Crystal  Symmetry  Case  Functional  Remark  Heat of formation [eV/atom]  experiment
KRbSeBr₃Cl₃  No. 160  -  PBE+D3(BJ)  -  -1.22  -
TaSiC2  R3m  -  PET-OMat-S (machine-learned potential)  -  0.06  -
HgZnSeTe  R3m  -  PET-OMAD-S (machine-learned potential)  -  -0.29  -
pyrite-type PtBi2  Pa-3  -  PET-OMat-S (machine-learned potential)  -  -0.20  -
Al₂RbCsAs₂O₇  No. 44  -  MACE-MPA-0 (machine-learned potential)  -  -2.27  -
silver(I) sulfide  No. 63  -  DFT (PBEsol)  -  -0.04  Ag2S (rhombic, P21/c): formation enthalpy = -32 kJ/mol (298 K)
HgZnCd₂Mg₂O₆  No. 8  -  SevenNet-0+D3(BJ) (machine-learned potential)  -  -1.52  -
ZnAl2P2I2  Fmm2  -  DFT-LDA  doubtful: it includes the strain energy of another functional's geometry  -0.43  -
Si₃AsP₂  -  sheet  DFT-LDA  -  -0.07  -
CsSrBr2Cl  Pm  -  PBEsol+SOC  doubtful: it includes the strain energy of another functional's geometry  -2.19  -
NiPtSi  No. 216  -  DFT (PBE)  -  -0.57  -
phosgenite-type Pb₂CO₃Br₂  -  -  SCAN  doubtful: it includes the strain energy of another functional's geometry  -1.41  -
Sn₂GeW₃O₁₅  No. 8  -  r2SCAN meta-GGA  doubtful: it includes the strain energy of another functional's geometry  -1.94  -
Zn₂GeSiN₄  No. 7  -  PET-OMAD-S (machine-learned potential)  -  -0.63  -
GaInO₃  No. 161  -  MACE-MPA-0+D3(BJ) (machine-learned potential)  -  -1.92  -
Al₈C₄S₃O  No. 160  -  DFT (PBEsol)  -  -0.61  -
AuScGe  No. 216  -  DFT (PBE)  -  -0.72  -
PdPt3  Pm-3m  -  AM05  doubtful: it includes the strain energy of another functional's geometry  0.00  -
sodium orthoantimonate  No. 13  -  DFT (PBE)  doubtful: it includes the strain energy of another functional's geometry  -1.55  Na3SbO4 (phase not stated): formation enthalpy = -352 kcal/mol (298 K)
ThCr2Si2-type Rh₂BaAs₂  -  -  DFT-LDA  -  -0.83  -
cesium tetrabromoaluminate  No. 62  -  WC  -  -1.68  -
GeTiO₃  No. 148  -  MACE-MPA-0 (machine-learned potential)  doubtful: it includes the strain energy of another functional's geometry  -2.42  -
PtSn₃Se₂S₆  No. 166  -  r2SCAN meta-GGA  doubtful: it includes the strain energy of another functional's geometry  -0.48  -
GeSSe  P3m1  sheet, 1 layer  PBE+D3(BJ)  -  -0.15  -